Simulation summary

formula	symmetry	system	method	remark	result
monoclinic Cs2RbKCd4Sb4	C2/m, no. 12	-	DFT (PBEsol)	-	ΔE_mix vs. P-3m1 CsKCd2Sb2 and P-3m1 CsRbCd2Sb2 1.378 meV/atom
tetragonal TiVAs	P4/nmm, no. 129	(101) facet, 9.5 Å thin film	SOGGA	doubtful: it includes the strain energy of another functional's geometry	E_surf 2.64 J m⁻²